Simulation summary

When Cd3 Hg1 S1 Te3 (Imm2) is calculated with DFT-PBEsol (remark: doubtful: it includes the strain energy of another functional's geometry), the E − E(R3m ordering) is -0.005 meV/atom.
We ran DFT-PBE on PbSnSTe (Cm) (remark: doubtful: it includes the strain energy of another functional's geometry) and found that its E − E(R3m ordering) is -1.649 meV/atom.
When N7 Sc4 Y3 (R-3m) (R-3m ordering, 29% unlike pairs) is calculated with MACE-MPA-0+D3(BJ) (machine-learned potential), the E − E(R3m ordering) is -0.024 meV/atom.
We ran DFT-PBE on InAlP2 (F-43m) (remark: doubtful: it includes the strain energy of another functional's geometry) and found that its E − E(R3m ordering) is -0.023 meV/atom.
When O2 S1 Se1 Sr2 (Cm) is calculated with SevenNet-0 (machine-learned potential) (remark: doubtful: the cells may differ in a second way, such as a distortion that only some of them made, so their differences needn't come from the stated change), the E − E(R3m ordering) is -2.765 meV/atom.
When YAlN2 (P-4m2) (Pm order with 67% unlike pairs) is calculated with DFT-PBE, the E − E(R3m ordering) is -39.79 meV/atom.
When In2PAs (F-43m) is calculated with optB88-vdW, the E − E(R3m ordering) is -0.002 meV/atom.
We ran DFT-PBE on CuAu-ordered GaAlAs2 and found that its E − E(R3m ordering) is 0.644 meV/atom.
When As3 B3 Ga1 Sb1 (R3m) (Cm ordering, 50% unlike pairs) is calculated with DFT-PBEsol, the E − E(R3m ordering) is -0.001 meV/atom.
When Au2 In3 Sn1 (R-3m) (R-3m ordering, 25% unlike pairs) is calculated with PET-OMAD-S (machine-learned potential), the E − E(R3m ordering) is 0.914 meV/atom.
When C2 Si1 Ti1 (Cm) (Pm ordering, 50% unlike pairs) is calculated with PBE0 (remark: doubtful: it includes the strain energy of another functional's geometry), the E − E(R3m ordering) is -0.010 meV/atom.
When aluminum monoxycarbide (Ima2) is calculated with BLYP (remark: doubtful: it includes the strain energy of another functional's geometry), the E − E(R3m ordering) is -70.92 meV/atom.
We ran TPSS on Al2PAs (P-4m2) (remark: doubtful: it includes the strain energy of another functional's geometry) and found that its E − E(R3m ordering) is -1.506 meV/atom.
When GaAlP2 (P-4m2) is calculated with MACE-MPA-0 (machine-learned potential), the E − E(R3m ordering) is -1.437 meV/atom.
When Ge4SeS3 (Cm) is calculated with vdW-DF2 (remark: doubtful: it includes the strain energy of another functional's geometry), the E − E(R3m ordering) is 1.430 meV/atom.
We ran DFT-PBE on B2NP (R3m) (Pm order with 50% unlike pairs) and found that its E − E(R3m ordering) is 0.000 meV/atom.
When zinc tin nitride (P-4m2) is calculated with DFT-PBEsol, the E − E(R3m ordering) is -106.9 meV/atom.
When Cd2 Se1 Te1 (F-43m) is calculated with WC (remark: doubtful: it includes the strain energy of another functional's geometry), the E − E(R3m ordering) is 1.470 meV/atom.
We ran DFT (LDA) on Al2 N1 P1 (Ima2) (remark: doubtful: it includes the strain energy of another functional's geometry) and found that its E − E(R3m ordering) is -30.66 meV/atom.
We ran DFT (LDA) on Ga2PSb (P-4m2) (remark: doubtful: it includes the strain energy of another functional's geometry) and found that its E − E(R3m ordering) is -12.60 meV/atom.
We ran PBEsol+D3(BJ) on LGSe (P-4m2) (Pm ordering, 67% unlike pairs) (remark: doubtful: it includes the strain energy of another functional's geometry) and found that its E − E(R3m ordering) is -86.42 meV/atom.
We ran DFT-PBE on Ga1 In1 N2 (F-43m) and found that its E − E(R3m ordering) is 0.113 meV/atom.
We ran DFT-PBE on Al1 Ga1 Ge2 Li2 (P-4m2) and found that its E − E(R3m ordering) is 0.202 meV/atom.
When Cs2ZnSeSO6 (R-3m) (R-3m order with 0% unlike pairs) is calculated with PBE+D3(BJ), the E − E(R3m ordering) is 3.881 meV/atom.